Simulation summary

InAl5P4Sb2 [P3m1] by PBEsol => bulk elastic modulus 68 GPa
monoclinic BiLu2O8Ta [C2, monoclinic] by PBEsol => directional harmonic mean hole mass ⟨1/mh*⟩⁻¹ 2.106 mₑ, Hill-averaged shear modulus GH 52.88 GPa, VRH Young's modulus 141.7 GPa, Poisson's ratio (Voigt–Reuss–Hill average) 0.340, aggregate compressional wave velocity VP 4.695 km/s
InB3P2As2 [Cm] by r2SCAN => bulk elastic modulus 114 GPa
tetragonal Mo3PtRh2 [P4/mmm, tetragonal] by HSE12s => volume 14.4 Å³/atom